First-principles data

S1 Se1 Te2 Ti2 (R3m, rhombohedral)
functional: HSE
computed minimum direct band gap: 1.232 eV
m$_{h}$* (harmonic average over directions): 1.209 m0

Zn$_{7}$S$_{3}$SeTe$_{3}$ (R3m, No. 160)
functional: r2SCAN0+SOC
computed minimum direct band gap: 1.868 eV

Au2SbAsS4 (P1)
functional: HSE
computed minimum direct band gap: 2.341 eV

RbCdYBr$_{6}$ (P312, No. 149)
functional: DD-RSH-CAM
computed minimum direct band gap: 6.455 eV

zinc-blende cadmium monosulfide (F-43m, No. 216), [001] axis strained uniaxially by +0.5%
functional: rVV10
computed minimum direct band gap: 0.766 eV
experiment: unstrained CdS (zincblende, F-43m): band gap 2.4 eV (300 K, direct)

Sr$_{4}$GeSeI$_{2}$ (P2/m, No. 10), in the unit cell of Sr$_{4}$GeTeI$_{2}$
functional: PBE0
computed minimum direct band gap: 1.384 eV

ZrMnCoGe (F-43m, No. 216), biaxially strained by +3% in the (001) plane
functional: HSE
computed minimum direct band gap: 1.345 eV
energy difference ΔE with respect to the unstrained lattice: 28.60 meV atom⁻¹
average in-plane stress (tensile positive): 10.89 GPa

GaPTe$_{2}$Se$_{2}$ (P1, No. 1)
functional: HISS
computed minimum direct band gap: 2.279 eV